Mo(110), with half a layer of O in threefold hollows (2×1), C atom (bonded to 3 H and C) of intact adsorbed EtI, coverage 0.89 per nm² / r²SCAN ΔSCF on r²SCAN+rVV10 geometries (remark: its lab check passed, but had no case like this) / carbon 1s electron binding energy below the Fermi level after calibration against a single experimental peak: 285.05 eV